Calculated properties

Crystal, Symmetry, Case, Theory, Result
Ca3GeN3, "R-3, No. 148", (3-2-12) facet, DFT (r2SCAN), valence band maximum below the vacuum level 2.93 eV
YFe, "Cmcm, No. 63", -, DFT (r2SCAN), net spin moment 0.00 μB/atom